Simulation summary

In4O8Si (space group C2/m), at 1.5 GPa by r2SCAN meta-GGA (remark: doubtful) -> hole effective mass mh* harmonically averaged over directions 3.866 m₀
β-MgCl2 (space group P-3m1) by DFT (PBEsol) -> hole effective mass mh* harmonically averaged over directions 1.256 m₀
In2MnF4 (space group I4/mmm) by DFT (PBEsol) -> hole effective mass mh* harmonically averaged over directions 1.147 m₀, largest local magnetic moment (spin contribution) 4.521 μ_B
Al3AsSb2 (space group P3m1), biaxial ε∥ = -2%, (10-10) plane by PBE+D3 -> hole effective mass mh* harmonically averaged over directions 0.194 m₀
AlO6Pb2Ta (space group P4/mmm), biaxial ε∥ = +0.5%, (001) plane by r2SCAN meta-GGA -> hole effective mass mh* harmonically averaged over directions 0.496 m₀, ΔE vs. the undeformed cell 0.536 meV/atom, average of the two in-plane principal stresses (tension taken as positive) 1.881 GPa
CdMgS2 (space group R3m), biaxial ε∥ = -1%, (0001) plane by RPBE -> hole effective mass mh* harmonically averaged over directions 0.503 m₀, ΔE vs. the undeformed cell 1.541 meV/atom, average of the two in-plane principal stresses (tension taken as positive) -0.936 GPa
PbSnO2 (space group Cmc21) by r²SCAN+rVV10 -> hole effective mass mh* harmonically averaged over directions 1.035 m₀
NbO5Ta (space group Pmc2_1), -0.75% strain applied along the [010] axis by DFT (PBE) (remark: doubtful) -> hole effective mass mh* harmonically averaged over directions 5.046 m₀
moissanite-6H (silicon carbide), biaxial ε∥ = +2.4%, (11-20) plane by DFT (PBE) -> hole effective mass mh* harmonically averaged over directions 0.636 m₀ [observed: unstrained SiC (6H, P63mc): hole mass = 1 m_e]
Ba3Mn2O8 (barium manganate(V)) (space group R-3m) by WC (remark: doubtful) -> hole effective mass mh* harmonically averaged over directions 2.379 m₀
Ba3HfO9Ti2 (space group Pmm2), biaxial ε∥ = -0.8%, (001) plane by LAK (remark: doubtful) -> hole effective mass mh* harmonically averaged over directions 1.342 m₀
Mo2Se3Te (space group Imm2), under biaxial strain of +3% in the (010) plane, other dimensions fixed by r²SCAN+rVV10 -> hole effective mass mh* harmonically averaged over directions 0.902 m₀
Cl8InTa (space group P2) by PBE+D3(BJ) (remark: doubtful) -> hole effective mass mh* harmonically averaged over directions 2.569 m₀
GeMg2O6Si (space group R3) by PBE+D3(BJ) -> hole effective mass mh* harmonically averaged over directions 2.118 m₀
LiS8Sb3 (space group P2_1/c), at 3 GPa by DFT (PBEsol) -> hole effective mass mh* harmonically averaged over directions 0.386 m₀
Ag5Cl2PS4 (space group Amm2), biaxial ε∥ = +1.6%, (010) plane by DFT (PBE) -> hole effective mass mh* harmonically averaged over directions 1.415 m₀, ΔE vs. the undeformed cell 1.673 meV/atom, average of the two in-plane principal stresses (tension taken as positive) 0.807 GPa
Mg2CdZn5Se8 (space group R3m), -3% biaxial strain in the (0001) plane by MS2 -> hole effective mass mh* harmonically averaged over directions 0.478 m₀
K2NbO6Ta (space group R3m), biaxial ε∥ = +4.5%, (0001) plane by PW91 -> hole effective mass mh* harmonically averaged over directions 1.736 m₀, ΔE vs. the undeformed cell 41.31 meV/atom, average of the two in-plane principal stresses (tension taken as positive) 9.870 GPa
CdSe2Te2Zn3 (space group Pm), at 0.5 GPa by r²SCAN+D4 (remark: doubtful) -> hole effective mass mh* harmonically averaged over directions 0.478 m₀
K2Na2H4SeS3 (space group Cm) by r2SCAN meta-GGA -> hole effective mass mh* harmonically averaged over directions 0.959 m₀
GeO6Si2 (space group C2), biaxial ε∥ = +3%, (001) plane by DFT-LDA (remark: doubtful) -> hole effective mass mh* harmonically averaged over directions 3.446 m₀
CK4O6Zr (space group C2), fixed K4TiCO6 cell by DFT (PBEsol) -> hole effective mass mh* harmonically averaged over directions 3.213 m₀
GeN8Si2Sn3 (space group Pm), at 4 GPa by r2SCAN meta-GGA (remark: doubtful) -> hole effective mass mh* harmonically averaged over directions 1.573 m₀
In3GaSe4 (space group P3m1), +0.5% uniaxial strain along [0001] by PBE+D3 -> hole effective mass mh* harmonically averaged over directions 0.136 m₀